First-principles data

5-layer stack of WS2 in AbA BaB CbC BaB AbA stacking, stacking written from the bottom layer up, anion sites capitalized; r2SCAN+rVV10 (remark: not checked against measurements); interlayer binding energy Eb per interface 22.52 meV/Å²; electrostatic potential jump from the vacuum below to the vacuum above 0.0 mV; P_2D (out of plane, positive upward) 0.000 pC/m
4-layer stack of BN in Ab Ca Bc Cb stacking, stacking written from the bottom layer up, anion sites capitalized; r2SCAN+rVV10 (remark: not checked against measurements); interlayer binding energy Eb per interface 21.19 meV/Å²; electrostatic potential jump from the vacuum below to the vacuum above -243.6 mV; P_2D (out of plane, positive upward) -2.157 pC/m